Simulation summary

Formula & Space group & Case & Method & Result \\
\hline
Au4Cu3(100) slab & I4/mmm & 7.3-Å-thick slab & r2SCAN & average nearest-neighbour interatomic distance 2.541 Å; film thickness (nucleus to nucleus) 5.924 Å; minimum distance between any two atoms 2.428 Å \\
Hf3ZrCo2 & Pmc2_1 & - & PBEsol & average DOS within approximately ±0.4 eV of the Fermi level 0.763 states/eV per atom \\
K9Ba9Sb8Te & R3m & far pair & PET-OMAD-S (machine-learned potential) & energy of the pair relative to the two isolated defects 0.206 eV \\
In2Ga2SSe3 & P3m1 & neutral Va(Se) defect (site 5 of 6), 48-atom supercell, elemental reference states & r2SCAN+D3(BJ) & formation energy E_f 3.43 eV \\